Computed values

According to r²SCAN, Ti16O [P-3m1] (no spin) has a formation energy of -0.35 eV/atom.